{"formula": "InAuSb", "sg": "P3m1, #156", "case": "(112̄0) face, 6.1 Å film", "xc": "r2SCAN", "electronic DOS in a window of about ±0.2 eV centered on the Fermi energy [states/eV per atom]": 0.342}
{"formula": "Fe₂La₃N₃P₂", "sg": "I4/mmm, #139", "xc": "HSE06", "electronic DOS in a window of about ±0.2 eV centered on the Fermi energy [states/eV per atom]": 0.240}